DFT results

PBEsol predicts that Re substituting for Ta at a ⟨100⟩ edge dislocation in Ta (Im-3m, no. 229) (⟨100⟩(011) slip system, dislocation line along ⟨011⟩, one defect every 9.3 Å along the dislocation) has a distance from Re to its nearest atom (in the bulk) of 2.78 Å and a Löwdin charge of Re (in the bulk) of 0.18 e.

r2SCAN gives Re on Si's site at the 90° Shockley partial in Si (Fd-3m) (Burgers vector 1/6⟨112⟩, line along ⟨110⟩, glide plane (111), core structure: glide set, with the single-period reconstruction, one defect per 15.4 Å of line) a distance from Re to its nearest atom (at the core, charge -1) of 2.29 Å, a Löwdin charge of Re (at the core, charge -1) of 0.09 e, a distance of its best site from the core's centre (charge -1) of 1.6 Å and an excess Voronoi volume of its best site in the clean core (charge -1) of 1.1 %.